Calculated properties

1. the gas-phase dissociative ionization e⁻ + MoF4(OH) → MoF4 + OH⁺ + 2 e⁻: B2GP-PLYP-D3(BJ)//ωB97X-D3(BJ) (remark: not checked against measurements) thermochemical threshold energy at 0 K 16.32 eV
2. dissociative ionization of gas-phase CBr3I by electron impact to give CBr3⁺ + I + 2e⁻: r2SCAN-D4//ωB97X-D3(BJ) thermochemical threshold energy at 0 K 9.23 eV
3. gas-phase dissociative electron attachment e⁻ + RhCp(CO)(N2) → Rh(CO)(N2) + Cp⁻: PBE0-D3(BJ)//ωB97X-D3(BJ) (remark: not checked against measurements) thermochemical threshold energy at 0 K 1.46 eV
4. gas-phase dipolar dissociation e⁻ + SO → S⁺ + O⁻ + e⁻: r2SCAN-D4//ωB97X-D3(BJ) (remark: not checked against measurements) thermochemical threshold energy at 0 K 14.53 eV
5. the gas-phase dissociative electron attachment e⁻ + TaFCl3 → TaCl3 + F⁻: CCSD(T)//ωB97X-D3(BJ) (remark: not checked against measurements; a ground state's spin is unsure) thermochemical threshold energy at 0 K 2.46 eV
6. gas-phase DEA reaction PbOF2 + e⁻ → PbF2⁻ + O: PBE0-D3(BJ)//ωB97X-D3(BJ) (remark: not checked against measurements) thermochemical threshold energy at 0 K -0.84 eV
7. CN⁻ formation from CH2FCN by gas-phase DEA with loss of neutral CH2F, parent molecule: fluoroacetonitrile: PBE0-D3(BJ)//ωB97X-D3(BJ) (remark: not checked against measurements) thermochemical threshold energy at 0 K 1.16 eV
8. gas-phase dissociative ionization e⁻ + BMe2(OH) → BMe2 + OH⁺ + 2 e⁻: r2SCAN-D4//ωB97X-D3(BJ) (remark: not checked against measurements) thermochemical threshold energy at 0 K 19.11 eV
9. gas-phase dissociative ionization e⁻ + ZnEt2(PMe3) → ZnEt(PMe3)⁺ + C2H5 + 2 e⁻: r2SCAN-D4//ωB97X-D3(BJ) (remark: not checked against measurements) thermochemical threshold energy at 0 K 7.01 eV
10. the gas-phase dissociative electron attachment e⁻ + Si(vinyl)4 → Si(vinyl)3 + C2H3⁻: r2SCAN-D4//ωB97X-D3(BJ) (remark: not checked against measurements) thermochemical threshold energy at 0 K 3.16 eV
11. gas-phase dissociative electron attachment e⁻ + MoMe5 → MoMe4 + CH3⁻: r2SCAN-D4//ωB97X-D3(BJ) (remark: not checked against measurements) thermochemical threshold energy at 0 K 1.27 eV
12. gas-phase dissociative electron attachment e⁻ + BMe2(NEt2) → BMe2 + NEt2⁻: ωB97M-V//ωB97X-D3(BJ) (remark: not checked against measurements) thermochemical threshold energy at 0 K 4.65 eV